DFT results

amorphous SiO$_{2}$ surface with Si-CH$_{3}$ species at an areal density of 4.1 nm⁻², C atom (in C11H20O2; bonded to 2 C and O) of reacted 2,2,6,6-tetramethyl-3,5-heptanedione (enol) (turned into C12H23O2 (with CH3 from the slab, on Si)), areal coverage of 0.34 per square nanometer
functional: PBEsol ΔSCF on r²SCAN+rVV10 geometries
remark: not checked against measurements; one small patch, and a learned potential made the glass; other products may be lower
core-level C 1s binding-energy shift (relative to C bonded to O and 2 C in gaseous Hthd, 1.32, 1.37 and 1.51 Å from its heavy neighbours): -1.65 eV

Ge(100)-(2×1) with one OH and one H on each dimer (OH all on the same side of the row) and adsorbed HCl, molecularly adsorbed at 0.78 per nm²
functional: r²SCAN+rVV10
remark: not checked against measurements; at best metastable, as a reacted form is lower in r2SCAN+rVV10
binding energy to the surface (negative if bound): -0.41 eV

surface reaction NH$_{3}$(ads) + F(ads) → NH$_{2}$(ads) + HF(ads) on Mo(321)
functional: r²SCAN+rVV10//rev-vdW-DF2
remark: the same calculation in rev-vdW-DF2 missed its lab check
activation barrier with respect to the separately adsorbed reactants: 1.20 eV

4H-SiC in P63mc, Sn on C's site, 4H polytype, hexagonal (h) C site, neutral, averaged over directions
functional: HSE06 (partly with r²SCAN force constants) + T-matrix and Boltzmann transport
remark: the same calculation in r2SCAN missed its lab check; from a small supercell, whose images affect the defect strongly
k$_{L}$ (300 K, defect conc. 1e17 cm⁻³): 464 W/mK
phonon heat conductivity for 1 × 10¹⁸ defects per cubic centimetre at 300 K: 424 W/mK
300 K lattice thermal conductivity at a defect density of 1E19 cm-3: 318 W/mK
k$_{ph}$ (300 K, defect conc. 1e20 cm⁻³): 149 W/mK

amorphous In-Ga-Zn oxide (In:Ga:Zn = 5:1:3), O atom (bonded to 2 In and 2 Zn; 2.90 Å from the defect) at an O vacancy holding one H (charge -1; as H on metal; the missing O was bonded to 2 In, 1 Ga and 1 Zn; nearest metals In at 1.8 Å, In at 1.9 Å, In at 2.7 Å, In at 3.3 Å and Ga at 3.6 Å)
functional: r2SCAN
remark: not checked against measurements; a learned potential made the glass; it may ionize in a larger cell; metals trap two of the electrons, and in HSE06 such forms are almost never as stable as charge +1; without the cell's charged background, about 0.2 eV higher per unit of positive charge; with the core hole its sign may differ
initial-state O 1s core-level binding energy shift relative to the O average in the defect-free film: -0.29 eV
initial-state O 1s core-level binding energy shift relative to the same atom in the defect-free structure: -0.11 eV

Y in place of Zr paired with a vacancy of O at the 180° domain wall on (010) in polar orthorhombic (Pca21) ZrO2, with the tetragonal pattern reversed and the polar layers in register, which is locally Pbca, charge +1, defect at (0, 0, 0) and (0.25, -0.25, 0.25) of the non-polar parent's cell, 3-fold O site, one defect per 54 Å² of wall, wall moving with oxygen crossing the cation plane
functional: LDA on r²SCAN+rVV10 geometries
remark: not checked against measurements
E$_{b}$ of the pristine domain wall (same wall area): 0.690 eV

diamond (carbon), (v$_\text{C}$–H$_\text{i}$) defect complex, charge -1, spin 1, about C3v symmetry, nucleus: C with 1 H at 1.07 Å and 3 C at 1.51 Å, 2.73 Å from the atom with the most spin
functional: PBEsol on HSE06 geometries
isotropic ¹³C hyperfine coupling constant: -5.89 MHz
axial component b of the carbon-13 hyperfine tensor (A∥ = a + 2b): 0.23 MHz
spin-up minus spin-down electron count in the atom's Voronoi cell: -0.001 electrons

Cu + Re system (two neutral atoms in free space), lowest electronic state obtained, classical binary collision, repulsive part of the potential only, energy in the centre-of-mass frame
functional: scalar-relativistic ωB97M-V
remark: not checked against measurements
transport cross section at 100 eV: 4.22 Å²
transport cross section at 300 eV: 2.73 Å²
transport cross section at 1000 eV: 1.59 Å²
transport cross section at 3000 eV: 0.901 Å²

SiCl$_{4}$ on H-terminated Si(111), all top-layer Si dangling bonds capped by H, molecularly adsorbed at 0.87 per nm²
functional: RPBE-D3//r²SCAN+rVV10
remark: not checked against measurements
binding energy to the surface (negative if bound): -0.29 eV

the gas-phase dissociative electron attachment e⁻ + OsO2Cl2 → OsO2Cl⁻ + Cl
functional: B2GP-PLYP-D3(BJ)//ωB97X-D3(BJ)
remark: not checked against measurements
thermodynamic threshold (T = 0 K): -0.09 eV

gas-phase ion-pair formation e⁻ + GaF3(NCMe) → GaF3⁻ + MeCN⁺ + e⁻, NCMe: acetonitrile
functional: B2GP-PLYP-D3(BJ)//ωB97X-D3(BJ)
remark: not checked against measurements
thermodynamic threshold (T = 0 K): 11.46 eV

reaction of [VF$_{5}$(OH)]⁻ with HF in water to give [VF$_{6}$]⁻ and H$_{2}$O
functional: ωB97M-V/SMD//B3LYP-D4 with no outer waters
remark: not checked against measurements, and ωB97M-V/SMD's mean absolute error on binding constants is 8.1 log units
log_10 K (25 °C): 3.9
Δ$_{r}$G⦵(25 °C): -22.3 kJ/mol

gas-phase reaction Al(CH3)I2 → Al(CH3)I + I
functional: a collision-limit estimate on ωB97M(2)//PBE0-D3(BJ) with Lindemann falloff
remark: not checked against measurements
decadic logarithm of the maximum rate coefficient in s⁻¹ at 300 °C in 100 Pa of N$_{2}$: -14.4

clean Si(001)-(2×1) surface, reaction AsH3(g) → AsH2* + H* (dissociative adsorption; AsH2 goes to the Si atom and H to the Sn atom) at the two atoms of one dimer (bare Si and bare Sn), surface cell area 2.36 nm²
functional: r²SCAN+rVV10
d(As–Si) at the TS (bond formed): 2.39 Å
d(H–Sn) at the TS (bond formed): 2.13 Å
TS bond length of the As–H bond that is cleaved: 1.74 Å
lower bound on the size of the imaginary frequency along the reaction coordinate at the TS: 822 cm^-1

alpha-yttrium dicarbide
functional: PBEsol + Boltzmann transport
remark: the same calculation in r2SCAN missed its lab check
phonon-limited electron mean free path at 295 K along the a axis, calculated as ρλ divided by the phonon-limited resistivity: 7.61 nm
electron mean free path in the c direction at 295 K, as the ρλ product over the electron-phonon resistivity: 8.93 nm
current-weighted electron MFP along a at 295 K: 8.28 nm
current-weighted average electronic mean free path in the c direction at 295 K: 8.90 nm

aqueous conversion of [Hf(C6H5O7)(OH)2(H2O)2]⁻ (capped octahedral, singlet, ligand bound by 1 alcohol O and 2 carboxyl O, protonated at carboxyl O) to [Hf(C6H6O7)(OH)3(H2O)]⁻ (octahedral, singlet, ligand bound by 1 alcohol O and 1 carboxyl O, protonated at carboxyl O ×2), balanced by liquid water; ligand, in any protonation state: citrate
functional: LC-ωPBE-D3(BJ)/SMD//B3LYP-D4 with no outer waters
remark: not checked against measurements
standard Gibbs energy difference (products − reactants) at 25 °C: 4.7 kJ/mol